{"compound": "BaPd2CTe", "space_group": "P4mm, #99", "system": "(001)-plane biaxial strain: -3%, cell clamped out of plane", "method": "GGA-PBEsol", "average distance from each atom to its closest neighbor [Å]": 2.467, "minimum first-shell distance around Pd [Å]": 2.134, "distance from Pd to its farthest first-shell neighbor [Å]": 2.134}
{"compound": "vanadium disulfide", "system": "isolated sheet", "method": "GGA-PBEsol", "average distance from each atom to its closest neighbor [Å]": 2.331, "out-of-plane distance between the outermost atoms [Å]": 2.950, "lattice constant a [Å]": 3.126, "mean distance between the sulfur site and the 3 closest atoms [Å]": 2.331}